DFT results

Q: What does r²SCAN give for Sc4TiN4(110) surface in I4/m (terminated by ScN over N)?
A: The work function is 2.35 eV.

Q: What does r²SCAN give for the (010) surface of WMo2Al in Ama2 (ending in half a plane of Al over WMo)?
A: The work function is 4.50 eV.

Q: What does r²SCAN give for Sc2InSe(0001) surface in P6_3/mmc (terminated by In over Sc)?
A: The work function is 4.05 eV.

Task: estimate the r²SCAN result for the (101) surface of Sc4Pt5In in P4/mmm (ending in half a plane of PtIn over ScPt).
Answer: work function 4.04 eV